Simulation summary

Sc3CAs in Cmcm was studied in PBEsol, where its formation energy per atom equals -0.93 eV atom⁻¹.
Within HISS, U2Ni2Sn in P4/mbm is found to have an electronic DOS in a window of about ±0.2 eV centered on the Fermi energy of 0.656 states/eV per atom, a degree of spin polarisation around EF of 16.30 % and a largest local magnetic moment (spin contribution) of 1.837 Bohr magnetons.
Within HSE12, Co2Pt3Ni4 in C2/m is found to have a net magnetic moment μ of 1.05 μB per atom.
Cd_Cu in stannite-type Cu2HgGeS4 (sublattice concentration 1/8) was studied in r²SCAN, where its ΔE_sub equals 0.39 eV.
Ta3W2 in I4/mmm was studied in PBEsol, where its electronic DOS in a window of about ±0.4 eV centered on the Fermi energy equals 0.894 states/eV per atom.
InAl2As3 in Pmn2_1 was studied in HISS, where its electron effective mass equals 0.32 m0.
Neutral Zn_i in Sr2PdZn in R3m (supercell of 28 atoms) was studied in r²SCAN, where its electronic DOS in a window of about ±0.4 eV centered on the Fermi energy equals 0.613 states/eV per atom.
KAs2 in C2/m was studied in r2SCAN+D3(BJ)-ATM, where its hole conductivity effective mass (directional harmonic mean) equals 0.535 m0.